First-principles data

With r2SCAN, we obtain for Ti₄Mo₂Si₅ (space group Ibam, no. 72) a Ti 3d PDOS at E_F (states/eV/Ti atom) of 0.64, a Mo 4d PDOS at E_F (states/eV/Mo atom) of 0.51 and a Si 3p PDOS at E_F (states/eV/Si atom) of 0.056.

With r2SCAN, we obtain for La5Au3 (space group C2/m) a La 5d PDOS at E_F (states/eV/La atom) of 1.20, a La 4f PDOS at E_F (states/eV/La atom) of 0.14 and an Au 5d PDOS at E_F (states/eV/Au atom) of 0.081.